DFT results

tetragonal Ag2Ba2O2Se2Zn (space group I4/mmm, tetragonal)
functional: DFT (r2SCAN)
nearest neighbours (Zn–O): 2.11 Å
nearest neighbours (Ba–O): 2.75 Å
nearest neighbours (Ag–Se): 2.76 Å

orthorhombic BaF11Sn2 (space group Cmmm, orthorhombic)
functional: DFT (r2SCAN)
nearest neighbours (Sn–F): 1.94 Å
nearest neighbours (F–F): 2.25 Å
nearest neighbours (Ba–F): 2.68 Å

Hf3TiV8 (space group Cm)
functional: DFT (r2SCAN)
nearest neighbours (V–V): 2.42 Å
nearest neighbours (Ti–V): 2.82 Å
nearest neighbours (Hf–V): 2.93 Å

trigonal IrO6ScTi (space group P-31c, trigonal)
functional: DFT (r2SCAN)
nearest neighbours (Ir–O): 1.96 Å
nearest neighbours (Ti–O): 1.96 Å
nearest neighbours (Sc–O): 2.13 Å

orthorhombic H4Rb6Se (space group Cmcm, orthorhombic)
functional: r2SCAN+rVV10
nearest neighbours (Rb–H): 2.83 Å
nearest neighbours (Rb–Se): 3.29 Å

orthorhombic CrCu2F6 (space group Pnnm, orthorhombic)
functional: r2SCAN+U
nearest neighbours (Cr–F): 1.92 Å
nearest neighbours (Cu–F): 1.97 Å

rhombohedral Br2HPr (space group R3m, rhombohedral)
functional: r2SCAN+rVV10
nearest neighbours (Pr–H): 2.32 Å
nearest neighbours (Pr–Br): 3.04 Å

PdCuIn4 (space group I422)
functional: DFT (r2SCAN)
nearest neighbours (Pd–Cu): 2.69 Å
nearest neighbours (Pd–In): 2.84 Å

cubic Rh4Sn4Sr3 (space group I-43m, cubic)
functional: DFT (r2SCAN)
nearest neighbours (Rh–Sn): 2.57 Å
nearest neighbours (Sr–Sn): 3.33 Å

tetragonal AuCu2Pd (space group P4/mmm, tetragonal)
functional: DFT (r2SCAN)
nearest neighbours (Cu–Au): 2.65 Å
nearest neighbours (Pd–Cu): 2.65 Å

tetragonal Al3Co2Rh (space group P4/mmm, tetragonal)
functional: DFT (r2SCAN)
nearest neighbours (Co–Al): 2.47 Å
nearest neighbours (Rh–Al): 2.56 Å

orthorhombic GaGd (space group Cmcm, orthorhombic)
functional: DFT (r2SCAN)
nearest neighbours (Ga–Ga): 2.58 Å
nearest neighbours (Gd–Ga): 3.08 Å

monoclinic Ag2MnO6Tl2 (space group C2/m, monoclinic)
functional: DFT (r2SCAN)
nearest neighbours (Mn–O): 1.89 Å
nearest neighbours (Ag–O): 2.09 Å
nearest neighbours (Tl–O): 2.24 Å

monoclinic Ag2Se8Sn3 (space group C2/m, monoclinic)
functional: r2SCAN+rVV10
nearest neighbours (Ag–Se): 2.62 Å
nearest neighbours (Sn–Se): 2.63 Å

monoclinic N6Sr5V2 (space group C2/c, monoclinic)
functional: DFT (r2SCAN)
nearest neighbours (V–N): 1.80 Å
nearest neighbours (Sr–N): 2.51 Å

tetragonal CsRb2Se4V (space group I-42m, tetragonal)
functional: r2SCAN+rVV10
nearest neighbours (V–Se): 2.29 Å
nearest neighbours (Rb–Se): 3.33 Å
nearest neighbours (Cs–Se): 3.47 Å